DFT results

Q: What does rev-vdW-DF2 give for bulk solid Yb<sub>2</sub>(C<sub>5</sub>H<sub>5</sub>)<sub>4</sub>(NH<sub>2</sub>)<sub>2</sub> (molecular crystal, space group I222)?
A: The mean Yb-C bond length is 2.618 Å, the mean Yb-N bond length is 2.298 Å, the mean bridged Yb-Yb distance is 3.474 Å, the shortest intermolecular C-H contact is 2.58 Å, the shortest intermolecular H-H contact is 2.27 Å and the shortest intermolecular C-C contact is 3.58 Å.